formula	space group	system	functional	result
(10-10) YCuSi surface	P63/mmc	terminated by half a layer of Y over CuSi	DFT-r2SCAN	displacement of surface yttrium atoms away from the middle of the slab -0.12 Å
(20-1) CuMg2O3 surface	C2/m	terminated by O over Mg	DFT-r2SCAN	displacement of surface oxygen atoms away from the middle of the slab -0.09 Å